Calculated properties

rev-vdW-DF2 gives ZrMo2O8 [P-3m1] (P = 6 GPa) an effective mass of electrons of 0.86 mₑ.

HSE06+D3 gives C4O2S4 [P21/c] an effective mass of electrons of 1.78 mₑ.

HSE12s gives C2As2O6S2 [C2/c] (at 6 GPa) (remark: doubtful) an effective mass of electrons of 2.30 mₑ.

r2SCAN gives BaSeCl [C2/m] an effective mass of electrons of 1.27 mₑ.

TASK predicts that V2Se3SH2 [Cm] (remark: doubtful) has an effective mass of electrons of 0.91 mₑ.

r2SCAN gives Cs4Li3AgTi2Te8 [C2] (biaxial ε_∥ = -1%, (001) plane) (remark: doubtful: the k-points may have missed a band edge, or a crossing of bands) an effective mass of electrons of 2.07 mₑ.

GAM predicts that In2Ga3P4Sb [Cm] (-2.4% uniaxial strain along [010]) has an effective mass of electrons of 0.10 mₑ.

PBEsol gives WAlO4 [C2/m] (biaxial ε_∥ = +2.4%, (001) plane) (remark: doubtful) an effective mass of electrons of 2.05 mₑ.

r2SCAN predicts that ScAgSe2 [R-3m] has an effective mass of electrons of 1.07 mₑ.

HSE06+D3 gives BTe3O3F15 [P63/m] (biaxial ε_∥ = +3%, (0001) plane) an effective mass of electrons of 1.17 mₑ.

PBEsol predicts that ordered Mg0.5Zn0.5O [C2/m] (biaxial ε_∥ = -1.5%, (001) plane) has an effective mass of electrons of 0.28 mₑ.

PBEsol gives Zn4O3S [I-42m] (-1.6% strain applied along the [110] axis) an effective mass of electrons of 0.12 mₑ.

HISS gives RbBr [R3m] (on the lattice of RbCl) an effective mass of electrons of 0.37 mₑ.

rVV10 predicts that COSe [R3m] (P = 2 GPa) (remark: doubtful) has an effective mass of electrons of 1.15 mₑ.

PBEsol gives SrZrSO6 [P312] an effective mass of electrons of 0.60 mₑ.

HSE06 predicts that CaN6 [Fddd] has an effective mass of electrons of 0.78 mₑ.